At the rev-vdW-DF2 with spin-orbit coupling level, monolayer SnSe2 on a polar monolayer of α-In2Se3-type Ga2Se3 (1×1 on 1×1 cells, the polar layer strained to fit, the polar layer's dipole away from SnSe2, which lies on its sixfold side) (remark: not checked against measurements) shows a calculated E_gap of 0.7 eV.
At the r2SCAN molecular dynamics level, one impact of a neutral 25 eV Ar atom on clean Si(100)-p(2×2) asymmetric-dimer surface after addition of 13.5 F/nm² (incident along the normal, aimed at a point 0.1 Å from the middle of the widest gap between the top atoms, on a line that passes 1.44 Å from F 0.5 Å below the top and 0.89 Å from Si 3.5 Å below the top, slab at 0 K) (remark: one trajectory, not a mean) shows a final kinetic energy of the remaining atoms after 702 fs of 5.03 eV, a final potential energy gain after 702 fs of 6.77 eV and an E_diss (damping into the surrounding solid, end of the 702 fs run) of 11.93 eV.
According to r2SCAN meta-GGA, W substituting for Ni at the Σ5 (310)[001] symmetric tilt grain boundary in NiAl with the CsCl structure (area per solute atom of 0.78 nm²) (remark: not checked against measurements) has a lowest segregation energy, referenced to a substitutional site in bulk NiAl (negative values favour segregation) of -1.46 eV.
At the ωB97M-V//r2SCAN+rVV10 level, the reaction GaCl3(g) → GaCl2* + Cl* (dissociative adsorption; GaCl2 goes to the N rest atom and Cl to the Ga adatom) at an adatom and the nearest rest atom (bare Ga and bare N) on 2×2 Ga adatom structure of clean GaN(000-1) (1.05 nm² surface cell) (remark: not checked against measurements) shows an adsorption energy of the reactant before it reacts (negative values mean binding) of -4.81 eV and a reaction energy relative to the separated reactants of -5.05 eV.
At the RPBE//r2SCAN+rVV10 level, the reaction Co* + 3 CO(g) → Co(CO)3(g) at the added Co atom (originally bonded to 3 Co) on Co(0001) + adatom (1.31 nm² surface cell) (remark: not checked against measurements) shows an overall reaction energy, normalized per atom removed of -1.58 eV.
According to harmonic transition-state theory on RPBE//rev-vdW-DF2, the surface reaction CH3CH2CH2CH3_ads → CH3CH2CH2CH2_ads + H_ads on tetragonal MoSi2(110) terminated by both Mo and Si atoms (remark: the reactant is unbound in this method, so this means little) has a log₁₀ of the forward rate constant kf (s⁻¹) at 200 °C of 1.9, a log₁₀ of the forward rate constant kf (s⁻¹) at 300 °C of 3.7 and a log₁₀ of the forward rate constant kf (s⁻¹) at 400 °C of 5.0.
According to transition-state theory on r2SCAN+rVV10, the reaction O-H* + InEt3 → O-InEt2* + C2H6 (first ligand exchange) on OH-covered wurtzite ZnO(0001) with 5.6 bridging OH groups per nm² (1.08 nm² surface cell) (remark: this method missed its lab check on barriers; the polar slab has an unscreened field) has a log10[k(100 °C)/s⁻¹], starting from an intermediate of 3.7, a log10[k(200 °C)/s⁻¹], starting from an intermediate of 5.6, a log10[k(300 °C)/s⁻¹], starting from an intermediate of 6.8 and a log10[k(400 °C)/s⁻¹], starting from an intermediate of 7.6.
According to r2SCAN+rVV10, MoO2Cl2 adsorbed on a full inhibitor layer of butyltrihydroxysilane (bound by Si(nBu)(OH)3 + NH2* → SiC4H11O3* + NH3; 3.4 per nm²) on a-Si3N4 slab terminated by NH2 (4.3 nm⁻²) and NH (4.3 nm⁻²) (1.16 nm² supercell) (remark: one patch of a glass that a learned potential made; the slab has a lower form) has a minimum Cl(molecule)–H(inhibitor) distance of 2.44 angstrom, a minimum Mo(molecule)–O(inhibitor) distance of 2.25 angstrom, a height of the precursor's Mo relative to the undisturbed layer's topmost non-H atom of -1.9 angstrom and a q_Bader of the adsorbed molecule of -0.08 e.